DFT results

Compound & Space group & Method & Remark & net magnetic moment μ [Bohr magnetons per atom] \\
\hline
BaMnAgSb$_{2}$ & I$\bar{4}$m2 & GGA-PBE & - & 0.80 \\
LiMn$_{4}$AsTe$_{3}$ & Pmmn & r2SCAN+rVV10 & - & 0.00 \\
Li$_{4}$Eu$_{3}$GeAs$_{2}$ & R$\bar{3}$m & r2SCAN+rVV10 & the magnetic order is undecided & 0.00 \\
Mn$_{4}$P$_{2}$Se & R3m & r2SCAN+rVV10 & - & 0.00 \\
KSbF$_{6}$ (potassium hexafluoroantimonate) & Ccce & r²SCAN & - & 0.00 \\
rock-salt rubidium bromide & - & HSEsol & - & 0.00 \\
Li$_{3}$AsF$_{6}$ & P1 & r²SCAN & - & 0.00 \\
SmOF (samarium oxyfluoride) & P6$_{3}$mc & vdW-DF-cx & 4f moments left out & 0.00 \\
K$_{3}$Na$_{2}$Mg$_{3}$H$_{12}$ & R$\bar{3}$m & r²SCAN & - & 0.00 \\
Fe$_{11}$Co$_{3}$Ir$_{2}$ & P4/mmm & r²SCAN & - & 2.39 \\
Fe$_{8}$Ge$_{3}$O$_{16}$ & Cm & r2SCAN+U & - & 0.30 \\
NiMn(BO$_{3}$)$_{2}$ & R$\bar{3}$ & r²SCAN & - & 0.10 \\